Computed values

Calculations on hexagonal CaO$_2$Zn (P-6m2) with MACE-MPA-0 (machine-learned potential) yield a heat of formation of -2.17 eV per atom.

Calculations on a sheet of CdFePBr with HSE06 (remark: not the ground state) yield a magnetic moment of 0.79 μ_B/atom.